## CsO3Br (space group R3m), (11-20) surface plane, d_slab = 12.9 Å
r²SCAN+D4 results
electron affinity χ: 2.18 eV

## Co2Pt2NiAl (space group C2/m), (010) surface plane, d_slab = 7.4 Å
MS-B86bl results
net magnetization: 0.77 μB per atom